Calculated properties

Calculations on the zinc beryllium telluride Zn3BeTe4 (P63mc) with r2SCAN+rVV10, harmonic yield a lowest optical phonon at Γ (negative if imaginary) by r2SCAN of 45 cm⁻¹, a highest phonon at Γ without the LO shift by r2SCAN of 438 cm⁻¹, a lowest phonon among the waves that double the cell (negative if imaginary) by r2SCAN of 37 cm⁻¹, a most imaginary phonon (negative, or 0 if there is none) by r2SCAN of 0 cm⁻¹, a top of the phonon spectrum by r2SCAN of 445 cm⁻¹ and a mean phonon frequency by r2SCAN of 164 cm⁻¹.
Calculations on the barium cadmium hydride BaCdH4 (Pnma) with r2SCAN, harmonic yield a lowest optical phonon at Γ (negative if imaginary) by r2SCAN of -38 cm⁻¹, a highest phonon at Γ without the LO shift by r2SCAN of 1514 cm⁻¹, a lowest phonon among the waves that double the cell (negative if imaginary) by r2SCAN of -25 cm⁻¹, a most imaginary phonon (negative, or 0 if there is none) by r2SCAN of -38 cm⁻¹ and a top of the phonon spectrum by r2SCAN of 1529 cm⁻¹.
With r2SCAN, harmonic, we obtain for the Sc-Ir-Al compound Sc2Ir3Al9 (C2/c) a lowest optical phonon at Γ (negative if imaginary) by r2SCAN of 80 cm⁻¹, a highest phonon at Γ without the LO shift by r2SCAN of 426 cm⁻¹, a lowest phonon among the waves that double the cell (negative if imaginary) by r2SCAN of 57 cm⁻¹, a most imaginary phonon (negative, or 0 if there is none) by r2SCAN of 0 cm⁻¹, a top of the phonon spectrum by r2SCAN of 433 cm⁻¹ and a mean phonon frequency by r2SCAN of 246 cm⁻¹.
Calculations on the potassium gallium molybdenum nitride KGa2Mo6N9 (P-6) with r2SCAN, harmonic yield a lowest optical phonon at Γ (negative if imaginary) by r2SCAN of 116 cm⁻¹, a highest phonon at Γ without the LO shift by r2SCAN of 780 cm⁻¹, a lowest phonon among the waves that double the cell (negative if imaginary) by r2SCAN of 41 cm⁻¹, a most imaginary phonon (negative, or 0 if there is none) by r2SCAN of 0 cm⁻¹, a top of the phonon spectrum by r2SCAN of 780 cm⁻¹ and a mean phonon frequency by r2SCAN of 397 cm⁻¹.